Simulation summary

We ran transition-state theory on rev-vdW-DF2//r2SCAN+rVV10 on the etch step (*O)3SiF + HCOOH(g) → (*O)2SiF(OCHO) + *OH (HCOOH breaking the Si-O back bond) on OH-terminated amorphous SiO$_2$ (4.1 OH nm⁻²) (at the Si that starts bonded to F at 1.59, O at 1.60, O at 1.61 and O at 1.63 Å, whose 1.63 Å bond breaks, 1.45 nm² cell) (remark: r2SCAN+rVV10 missed its lab check on barriers; one patch of a glass that a learned potential made; one site of one small amorphous model; the reference surface relaxed to a lower form; the surface is metastable, as it has a lower form) and found that its base-10 logarithm of the reaction rate in s⁻¹ per unoccupied site, starting from the gaseous reactant at 1 Torr and 250 °C is -3.4, its base-10 logarithm of the reaction rate in s⁻¹ per unoccupied site, starting from the gaseous reactant at 1 Torr and 600 °C is -1.8, its log₁₀ of the surface reaction rate constant k (s⁻¹) from the adsorbed state at 25 °C is -6.3, its log₁₀ of the surface reaction rate constant k (s⁻¹) from the adsorbed state at 250 °C is 1.4 and its log₁₀ of the surface reaction rate constant k (s⁻¹) from the adsorbed state at 600 °C is 5.5.
When the etch step (*N)2(*NH)Si(SH) + HF(g) → (*N)2(*NH)SiF + H2S(g) (HF replacing SH) on β-Si$_3$N$_4$(0001) slab capped with 6.0 NH$_2$/nm² and 6.0 NH/nm² (1.50 nm² cell) is calculated with transition-state theory on HSE06-D3(BJ)//r2SCAN+rVV10 (remark: r2SCAN+rVV10 missed its lab check on barriers), the base-10 logarithm of the reaction rate in s⁻¹ per unoccupied site, starting from the gaseous reactant at 1 Torr and 25 °C is -23.5, the base-10 logarithm of the reaction rate in s⁻¹ per unoccupied site, starting from the gaseous reactant at 1 Torr and 250 °C is -12.3, the base-10 logarithm of the reaction rate in s⁻¹ per unoccupied site, starting from the gaseous reactant at 1 Torr and 600 °C is -6.3, the log₁₀ of the surface reaction rate constant k (s⁻¹) from the adsorbed state at 25 °C is -20.9, the log₁₀ of the surface reaction rate constant k (s⁻¹) from the adsorbed state at 250 °C is -6.7 and the log₁₀ of the surface reaction rate constant k (s⁻¹) from the adsorbed state at 600 °C is 0.8.